{"formula": "BiLiO6W", "sg": "Imma", "xc": "PET-MAD-S 1.6+D3(BJ) (machine-learned potential)", "arithmetic mean of the Voigt and Reuss shear moduli [GPa]": 70.76, "Hill Young's modulus E_H [GPa]": 171.4, "polycrystalline Poisson's ratio ν (Hill average)": 0.211, "longitudinal sound velocity v_l (polycrystalline) [km/s]": 5.759, "polycrystalline shear wave velocity [km/s]": 3.486, "Debye temperature (elastic) [K]": 458.0}
{"formula": "AlGaP2", "sg": "P3m1", "case": "+0.75% uniaxial strain parallel to [11-20]", "xc": "PET-OMat-S (machine-learned potential)", "E_strain [meV per atom]": 0.451, "uniaxial tensile stress (negative in compression) [GPa]": 0.922}